Simulation summary

* In2TeSe (Pmn21), sheet, 2 layers: r2SCAN+D3(BJ) directionally averaged hole effective mass (harmonic mean) 2.376 mₑ
* Ga3Te2Se (Cm): PBE+D3(BJ) directionally averaged hole effective mass (harmonic mean) 0.298 mₑ
* monoclinic In2SiGeO7 (Cm): PBEsol+D3(BJ) (remark: doubtful) directionally averaged hole effective mass (harmonic mean) 1.744 mₑ
* monoclinic ordered Sn0.2Ge0.8S0.2Te0.8 (Cm): DFT-PBE directionally averaged hole effective mass (harmonic mean) 0.156 mₑ
* WMoTe4 (Pmma): rSCAN (remark: doubtful) directionally averaged hole effective mass (harmonic mean) 0.599 mₑ
* Sn2GeSe6 (C2/m): r2SCAN+rVV10 (remark: doubtful: the gap is so narrow that the bands may be inverted) directionally averaged hole effective mass (harmonic mean) 0.664 mₑ
* TiSi3O8 (Immm): r2SCAN+rVV10 directionally averaged hole effective mass (harmonic mean) 1.414 mₑ
* HfSiC2 (P3m1): DFT-PBEsol directionally averaged hole effective mass (harmonic mean) 1.033 mₑ, polycrystalline shear modulus in the Voigt-Reuss-Hill approximation 43.37 GPa, Young's modulus (Voigt–Reuss–Hill average) 120.3 GPa, elastic stiffness coefficient c11 301.7 GPa, elastic stiffness coefficient c12 99.82 GPa